DFT results

According to GGA-PBEsol, Pd_Pt (10-fold site) in molybdenum platinum silicide MoPt₂Si₃ (space group Pmc2₁, #26) (substituted fraction x = 1/8) has a substitution energy of 0.19 eV.

At the r²SCAN+D3(BJ) level, a vanadium dopant on a palladium site (next to 5 Pd and 5 Ti) in Ti₃Pd₅ intermetallic (space group P4/mmm, #123) (substituted fraction x = 1/20) shows a substitution energy of 1.25 eV.

According to HSE, Tl_In in Ti₅In₂ intermetallic (space group C2/m, #12) (substituted fraction x = 1/8) has a substitution energy of 0.52 eV.

According to r²SCAN, Na_Ba in barium lanthanum ruthenium oxide Ba₂LaRuO₆ (space group P-1, #2) (substituted fraction x = 1/6) (remark: not the ground state) has a substitution energy of 4.36 eV.

At the HSE level, Zn_In in Ni₂AuIn₂ intermetallic (space group P4/mbm, #127) (substituted fraction x = 1/12) shows a substitution energy of 0.40 eV.

At the PET-OMat-S (machine-learned potential) level, Bi_Si (site 1 of 4) in TiSi₂C₃ (space group Cm, #8) (substituted fraction x = 1/16) shows a substitution energy of 3.54 eV.

According to MS2, Au substituting for Ta in M'-LuTaO4 (space group P2/c) (1 in 4) (remark: doubtful: it includes the strain energy of another functional's geometry) has a substitution energy of 11.45 eV.

According to r²SCAN, Sb substituting for Nb in A15 Nb3Sn (space group Pm-3n) (1 in 24) has a substitution energy of 0.41 eV.

At the LDA level, Ag_Pd in La₂Pd₂In intermetallic (space group P4/mbm, #127) (substituted fraction x = 1/12) (remark: doubtful: it includes the strain energy of another functional's geometry) shows a substitution energy of 1.06 eV.

According to GGA-PBEsol, O_N (next to 3 W and 3 Y) in yttrium tungsten nitride YWN₂ (space group Pnma, #62) (substituted fraction x = 1/16) has a substitution energy of -1.57 eV.

According to r²SCAN+rVV10, Si_O (3-fold site) in orthorhombic CaZrO₃ (space group Pnma, #62) (substituted fraction x = 1/24) has a substitution energy of 11.28 eV.

According to MS0, Na_Ca in Ca₂PtAu intermetallic (space group Fm-3m, #225) (substituted fraction x = 1/16) (remark: doubtful: it includes the strain energy of another functional's geometry) has a substitution energy of 1.18 eV.

At the GGA-PBEsol level, Cd substituting for Zn in Ag2ZnF5 (space group Cc) (1 in 4) shows a substitution energy of 0.29 eV.

According to GGA-PBEsol, Ga_Co in cadmium cobalt fluoride CdCo₂F₆ (space group P-31m, #162) (substituted fraction x = 1/6) (remark: doubtful: it relaxed to a cell whose proportions differ from the given one's by over 8%) has a substitution energy of -2.23 eV.

At the BEEF-vdW level, copper-site boron (site 1 of 2) in famatinite-type Cu3AsSe4 (on 1 of 12 sublattice sites) (remark: doubtful: it includes the strain energy of another functional's geometry) shows a substitution energy of 0.62 eV.

According to r²SCAN, Ti_Nb (site 2 of 4) in vanadium niobium oxide VNb₄O₁₂ (space group P1, #1) (substituted fraction x = 1/8) has a substitution energy of -0.32 eV.

At the GGA-PBEsol level, Cu_Si (6-fold site) in zirconium nickel silicide Zr₂Ni₁₂Si₇ (space group P-3, #147) (substituted fraction x = 1/14) shows a substitution energy of 1.91 eV.

At the vdW-DF3-opt1 level, Re_Mo in niobium molybdenum germanide NbMoGe₄ (space group C2/m, #12) (substituted fraction x = 1/6) (remark: doubtful: it includes the strain energy of another functional's geometry) shows a substitution energy of 0.60 eV.

According to r²SCAN, S_P in Nb₄InC₂P (space group P-6m2, #187) (substituted fraction x = 1/4) has a substitution energy of -0.23 eV.

According to GGA-PBEsol, Ni_Al in C15 YbAl₂ (substituted fraction x = 1/16) has a substitution energy of -0.12 eV.

According to optB88-vdW, In_Si in Hf₂GeSiO₈ (space group Cmm2, #35) (substituted fraction x = 1/4) (remark: doubtful: it includes the strain energy of another functional's geometry) has a substitution energy of 4.47 eV.

According to r²SCAN+D3(BJ)-ATM, S_N (next to 1 Al, 1 Ge and 2 Mg) in MgAl₂GeN₄ (space group Pm, #6) (substituted fraction x = 1/16) has a substitution energy of 2.74 eV.

At the r²SCAN level, Pt_Au in gold copper indium telluride AuCuIn₂Te₄ (space group I-4, #82) (substituted fraction x = 1/5) shows a substitution energy of 0.50 eV.

According to HSE, Pb_Ga in GaAlB₂As₄ (space group Amm2, #38) (substituted fraction x = 1/4) (remark: doubtful: it includes the strain energy of another functional's geometry) has a substitution energy of 3.02 eV.

According to HSE, Cl_S (site 2 of 3) in Sc₅GeS₅ (space group C2/m, #12) (substituted fraction x = 1/20) has a substitution energy of 0.91 eV.

According to HSE, Y_Ca in CaPd₂Ga₃ intermetallic (space group P6/mmm, #191) (substituted fraction x = 1/6) has a substitution energy of -0.83 eV.

According to rev-vdW-DF2, Mo_Ta in tantalum rhodium carbide Ta₂RhC (space group R-3m, #166) (substituted fraction x = 1/14) (remark: doubtful: it includes the strain energy of another functional's geometry) has a substitution energy of 1.03 eV.

According to r²SCAN, Ru_W in scheelite-type BaWO₄ (space group I4₁/a, #88) (substituted fraction x = 1/4) (remark: doubtful) has a substitution energy of 6.43 eV.

According to HSE, P_As in Cu₃AsS₄ (space group P-43m, #215) (substituted fraction x = 1/4) (remark: doubtful: it includes the strain energy of another functional's geometry) has a substitution energy of -0.75 eV.

According to r²SCAN, Ir_Ru in La₅Ru₂ intermetallic (space group P-1, #2) (substituted fraction x = 1/8) has a substitution energy of -1.13 eV.

At the WC level, Sn_Al (site 3 of 4) in GaAl₂N₂P (space group P1, #1) (substituted fraction x = 1/8) (remark: doubtful: it includes the strain energy of another functional's geometry) shows a substitution energy of 2.99 eV.

According to PET-OMat-S (machine-learned potential), Pb_Al in LaYAl₂ intermetallic (space group Fm-3m, #225) (substituted fraction x = 1/16) has a substitution energy of 0.03 eV.